DFT results

Formula; Symmetry; Case; Functional; Remark; ∫(ρ↑ − ρ↓) dV over the atom's Voronoi cell [electrons]
4H-carborundum; P6₃mc, no. 186; Al at the Si position, 4H polytype, charge 0, spin 1/2, on the hexagonal site of Si, about C1 symmetry, nucleus: C with 3 Si at 1.85 to 1.86 Å and 1 Al at 2.01 Å, with the most spin; r2SCAN on HSE06 geometries; "the cell is far too small for this state; sensitive to the k-mesh"; 0.083